## CsSn₄Bi₃ (#123)
PET-OMat-S (machine-learned potential) results
cell volume per atom: 38.3 Å³ per atom